Computed values

Calculations on Rh6SrSiP3 (space group P-6m2) with r2SCAN meta-GGA yield an imaginary dielectric function ε_2 (interband only) at 0.5 eV of 53, an imaginary dielectric function ε_2 (interband only) at 0.75 eV of 30, an imaginary dielectric function ε_2 (interband only) at 1 eV of 25, an imaginary dielectric function ε_2 (interband only) at 1.25 eV of 18, an imaginary dielectric function ε_2 (interband only) at 1.5 eV of 22 and an imaginary dielectric function ε_2 (interband only) at 2 eV of 21. Calculations on AlZn5Sc2 (space group Amm2) with r2SCAN meta-GGA yield an imaginary dielectric function ε_2 (interband only) at 0.5 eV of 74, an imaginary dielectric function ε_2 (interband only) at 0.75 eV of 43, an imaginary dielectric function ε_2 (interband only) at 1 eV of 36, an imaginary dielectric function ε_2 (interband only) at 1.25 eV of 36, an imaginary dielectric function ε_2 (interband only) at 1.5 eV of 29 and an imaginary dielectric function ε_2 (interband only) at 2 eV of 17. With r2SCAN meta-GGA, we obtain for ZnPt3Rh (space group Cmcm) an imaginary dielectric function ε_2 (interband only) at 3 eV of 15 and an imaginary dielectric function ε_2 (interband only) at 5 eV of 4.7. Calculations on RhZr3Sc3Te2 (space group P-62m) with r2SCAN meta-GGA yield an imaginary dielectric function ε_2 (interband only) at 3 eV of 12 and an imaginary dielectric function ε_2 (interband only) at 5 eV of 8.1. Calculations on Zr5P2S4 (space group R-3m) with r2SCAN+rVV10 yield an imaginary dielectric function ε_2 (interband only) at 3 eV of 6.9 and an imaginary dielectric function ε_2 (interband only) at 5 eV of 7.2. Calculations on La5SbSe4 (space group Immm) with r2SCAN+rVV10 yield an imaginary dielectric function ε_2 (interband only) at 0.5 eV of 16, an imaginary dielectric function ε_2 (interband only) at 0.75 eV of 5.0, an imaginary dielectric function ε_2 (interband only) at 1 eV of 2.7, an imaginary dielectric function ε_2 (interband only) at 1.25 eV of 1.8, an imaginary dielectric function ε_2 (interband only) at 1.5 eV of 1.9 and an imaginary dielectric function ε_2 (interband only) at 2 eV of 3.3. Calculations on Pd4Mg4Sc3 (space group Immm) with r2SCAN meta-GGA yield an imaginary dielectric function ε_2 (interband only) at 3 eV of 7.2 and an imaginary dielectric function ε_2 (interband only) at 5 eV of 6.3. With r2SCAN meta-GGA, we obtain for RhLaSi (space group P2_1/c) an imaginary dielectric function ε_2 (interband only) at 3 eV of 15 and an imaginary dielectric function ε_2 (interband only) at 5 eV of 8.8. With r2SCAN meta-GGA, we obtain for CaSc2Au2 (space group P4/mbm) an imaginary dielectric function ε_2 (interband only) at 0.5 eV of 76, an imaginary dielectric function ε_2 (interband only) at 0.75 eV of 33, an imaginary dielectric function ε_2 (interband only) at 1 eV of 29, an imaginary dielectric function ε_2 (interband only) at 1.25 eV of 31, an imaginary dielectric function ε_2 (interband only) at 1.5 eV of 20 and an imaginary dielectric function ε_2 (interband only) at 2 eV of 12. Calculations on ZnCu2Sr (space group Pmmn) with r2SCAN meta-GGA yield an imaginary dielectric function ε_2 (interband only) at 0.5 eV of 44, an imaginary dielectric function ε_2 (interband only) at 0.75 eV of 18, an imaginary dielectric function ε_2 (interband only) at 1 eV of 11, an imaginary dielectric function ε_2 (interband only) at 1.25 eV of 12, an imaginary dielectric function ε_2 (interband only) at 1.5 eV of 15 and an imaginary dielectric function ε_2 (interband only) at 2 eV of 8.5. With r2SCAN meta-GGA, we obtain for ThMgZn (space group P-62m) an imaginary dielectric function ε_2 (interband only) at 0.5 eV of 87, an imaginary dielectric function ε_2 (interband only) at 0.75 eV of 67, an imaginary dielectric function ε_2 (interband only) at 1 eV of 65, an imaginary dielectric function ε_2 (interband only) at 1.25 eV of 52, an imaginary dielectric function ε_2 (interband only) at 1.5 eV of 47 and an imaginary dielectric function ε_2 (interband only) at 2 eV of 24. Calculations on GaNiNb (space group P6_3/mmc) with r2SCAN meta-GGA yield an imaginary dielectric function ε_2 (interband only) at 3 eV of 16 and an imaginary dielectric function ε_2 (interband only) at 5 eV of 10.